non-crystalline MgSiO3, one Ne atom, guest stationary in the most stable position of one cell, its centre 2.51 Å from the nearest atom of the empty glass, nearest guest–host pair Ne–O at 2.68 Å
functional: r2SCAN+rVV10
remark: a learned potential made the glass
net Bader charge of the neon atom: -0.04 e
maximum displacement magnitude among the glass matrix atoms: 0.18 angstrom
ΔE_strain of the amorphous host: 0.03 eV

non-crystalline HfAl2O5, one Ne atom, guest stationary in the most stable position of one cell, its centre 2.43 Å from the nearest atom of the empty glass, nearest guest–host pair Ne–O at 2.54 Å
functional: r2SCAN+rVV10
remark: a learned potential made the glass
net Bader charge of the neon atom: -0.04 e
maximum displacement magnitude among the glass matrix atoms: 0.13 angstrom
ΔE_strain of the amorphous host: 0.06 eV